1. Ca-doped tetragonal (P42/nmc) Hf₀.₅Zr₀.₅O₂ with Ca on 6.25% of cation sites and compensating vacancies on 3.12% of O sites, clamped to the polar phase's (111) plane at -2% biaxial strain, in its own lowest orientation, one quasi-random Hf15Zr15Ca2O62 cell: r2SCAN+rVV10 (remark: the tetragonal cell is distorted, and is tetragonal only on average) ECN of Ca 7.0, mean bond length around Ca 2.369 Å, ECN of Hf 6.7, mean bond length around Hf 2.123 Å, ECN of Zr 6.7, mean bond length around Zr 2.142 Å
2. SrTiO₃ (perovskite, 8 f.u. cell, 4 Ca in place of Sr), one quasi-random cell, (001) film at +3% biaxial strain, space group Pm: r2SCAN+rVV10 (remark: not checked against measurements; for one orientation of the dopants) ECoN(Ca) 7.8, maximum calcium offset with respect to its site in the ideal structure 0.59 Å, mean bond distance around Ti 1.918 Å, minimum first-shell bond length R_min of Ti 1.802 Å, ECoN(Ti) 4.9, maximum titanium offset with respect to its site in the ideal structure 0.29 Å
3. (La, Ga) co-substituted perovskite CaTiO₃ (2 La on Ca sites and 2 Ga on Ti sites per 8 formula units), one quasi-random cell, stress-free, space group Pm: r2SCAN+rVV10 (remark: not checked against measurements) ECoN(Ca) 7.7, maximum calcium offset with respect to its site in the ideal structure 0.34 Å, mean bond distance around Ti 1.951 Å, minimum first-shell bond length R_min of Ti 1.876 Å, ECoN(Ti) 5.9, maximum titanium offset with respect to its site in the ideal structure 0.08 Å
4. Ca-doped polar orthorhombic Hf₀.₅Zr₀.₅O₂ (Pca2₁) with Ca on 3.12% of cation sites and charge-compensating vacancies on 1.56% of O sites, (001) film at +2% biaxial strain, one quasi-random Zr16Hf15CaO63 cell: r2SCAN+rVV10 ECN of Ca 5.9, mean bond length around Ca 2.321 Å, ECN of Hf 6.5, mean bond length around Hf 2.139 Å, ECN of Zr 6.5, mean bond length around Zr 2.154 Å